PET-OMat-S (machine-learned potential) predicts that epsilon-NbN (space group P63/mmc) (started as P63/mmc) has a formation energy of -0.92 eV/atom. Experiment gives NbN (phase not stated) a formation enthalpy of -59 kcal/mol, or -1.28 eV/atom (298 K).